r²SCAN+U+rVV10 gives monoclinic MnK<sub>2</sub>RbBr<sub>6</sub> (P2<sub>1</sub>/c) a V<sub>zz</sub>(Rb) of 3.07 ×10²¹ V/m², an asymmetry parameter of the electric field gradient at Rb of 0.74, a magnitude of the Rb quadrupole coupling constant of 9.93 MHz, a highest ν<sub>NQR</sub>(Rb) of 5.39 MHz, a V<sub>zz</sub>(K) of 1.00 ×10²¹ V/m² and an asymmetry parameter of the electric field gradient at K of 0.88. r²SCAN+rVV10 predicts that orthorhombic Sm(HSeO<sub>3</sub>)(SeO<sub>3</sub>)·2H<sub>2</sub>O (P2<sub>1</sub>2<sub>1</sub>2<sub>1</sub>) has an avg. Bader vol. (Sm) of 14.7 Å^3, an avg. Bader vol. (H) of 1.9 Å^3, an avg. Bader vol. (Se) of 16.7 Å^3 and an avg. Bader vol. (O) of 16.0 Å^3.